We ran r2SCAN on Cu11LaNi (C2/m, No. 12) and found that its Bader volume averaged over La sites is 19.6 Å3, its Bader volume averaged over Ni sites is 12.4 Å3 and its Bader volume averaged over Cu sites is 12.7 Å3.
We ran r2SCAN+U on MnO11Pb5Sb2 (Cmcm, No. 63) and found that its largest sphere-integrated spin magnetic moment is 4.31 Bohr magnetons.
When Cl5O4Re2 (P1, No. 1) is calculated with r2SCAN+rVV10, the average partial charge on rhenium by Bader partitioning is 2.57 e, the average partial charge on oxygen by Bader partitioning is -0.77 e and the average partial charge on chlorine by Bader partitioning is -0.41 e.
When As2Cs4O7 (C2, No. 5) is calculated with HSE06, the computed band gap is 5.49 eV.
When Cl2IMnTl (P2_1/m, No. 11) is calculated with r2SCAN+U+rVV10, the largest sphere-integrated spin magnetic moment is 4.33 Bohr magnetons.
We ran r2SCAN on La8Te (P-62m, No. 189) and found that its magnetic polarization J is 0.052 T and its Fermi-level spin polarization is 8 %.
When cubic perovskite SrTaO3 (Pm-3m) is calculated with r2SCAN, the DOS(E_F) (with SOC) is 0.22 per eV per atom.
We ran r2SCAN+U on FFeMoO4 (P4/nmm, No. 129) and found that its EFG tensor eigenvalue V_zz for Fe is 5.07 ×10²¹ V/m², its EFG asymmetry (Fe) is 0.00, its EFG tensor eigenvalue V_zz for Mo is 6.85 ×10²¹ V/m², its EFG asymmetry (Mo) is 0.01, its magnitude of C_Q(Mo) is 3.65 MHz and its highest ν_NQR(Mo) is 1.09 MHz.
When NiS3Y4 (P2/c, No. 13) is calculated with r2SCAN, the N(E_F) is 0.40 per eV per atom.
When Ta13W3 (Amm2, No. 38) is calculated with r2SCAN, the ε′(633 nm) is -0.31 and the imaginary part of the relative permittivity at 633 nm is 12.
When AsP (P3m1, No. 156) is calculated with r2SCAN+rVV10, the E_form is 0.07 eV/atom.
When monoclinic Li2O3Zr is calculated with r2SCAN, the average partial charge on lithium by Bader partitioning is 0.90 e, the average partial charge on zirconium by Bader partitioning is 2.61 e and the average partial charge on oxygen by Bader partitioning is -1.47 e.